Computed values

Mg6NiPtPd4 [I4/mmm], uniaxial strain ∥ [001]: +0.8% | hybrid DFT (HSE06) | electronic density of states near the Fermi level (within about 0.4 eV) 0.237 states/eV per atom | energy relative to the unstrained structure 0.236 meV/atom | uniaxial stress σ (positive in tension) 0.698 GPa
TaMoRuPt [Ama2] | DFT (r2SCAN) | volumetric mass density 15.25 g/cm^3 | average nearest-neighbour interatomic distance 2.547 Å | lattice parameter along the a axis 5.076 Å | b-axis lattice constant 7.029 Å | c-axis lattice parameter 6.993 Å | ⟨dNN⟩ (Ta site, 14-fold coordination) 2.898 Å
Au2Se [P-3m1] | PBEsol+SOC | electronic density of states near the Fermi level (within about 0.2 eV) 0.548 states/eV per atom | Fermi velocity averaged over the Fermi surface 8.436 10⁵ m/s
Cd3HgS2Se2 [R3m] | Stillinger-Weber (force field) (remark: without LO-TO splitting) | maximum zone-center phonon frequency (no LO-TO splitting) 357 cm-1
CsLi5Bi2 [P3m1] | r2SCAN+SOC (remark: doubtful: it includes the strain energy of another functional's geometry) | ΔEf -0.56 eV atom⁻¹
CuSc2CrO6 [C2/m] | DFT (PBEsol) (remark: doubtful) | ΔEf -2.40 eV atom⁻¹
stannite Cu2HgSiTe4, under biaxial strain of +3% in the (110) plane | PET-MAD-S 1.6+D3(BJ) (machine-learned potential) | minimum optical phonon frequency ω_min at the Γ point (imaginary modes negative) 33.29 cm-1
LuZnPO [R-3m], using the LaZnPO cell parameters | DFT (r2SCAN) | average nearest-neighbour interatomic distance 2.297 Å | ⟨dNN⟩ (Lu site, 4-fold coordination) 2.335 Å
SnGe4C [I-4m2], -0.75% biaxial strain in the (001) plane | hybrid DFT (HSE06) | calculated energy gap 0.00 eV
YScInN3 [P3m1], under biaxial strain of -2% in the (0001) plane | MN15-L | calculated energy gap 1.38 eV
V2W3CN4 [P3m1] | r2SCAN+rVV10 | volume 9.6 Å³ per atom
Ca4Cl3FAt4 [I-42m] | rVV10 | directionally averaged hole effective mass (harmonic mean) 1.863 m₀ | largest normal-mode wavenumber at the simulation cell's Brillouin-zone center 282.2 cm-1
PtRh [R-3m] | hybrid DFT (HSE06) | electronic density of states near the Fermi level (within about 0.2 eV) 1.082 states/eV per atom | Fermi velocity averaged over the Fermi surface 6.108 10⁵ m/s
Cs2CaCd2Te4 [C2/m] | GW (G0W0 from r2SCAN) | calculated energy gap 2.81 eV
Zn2Cd2SSe2Te [P1] | PET-OMat-S (machine-learned potential) | ΔEf -0.61 eV atom⁻¹
LiCuGa2Se4 [I-42m] | DFT (PBEsol) | compression modulus 55 GPa